Compound & Theory & Longest C-N bond length within the adsorbate [Å] \\
\hline
Mo(CH$_3$NCH$_2$)/Mo(110) & rev-vdW-DF2 & 1.47 \\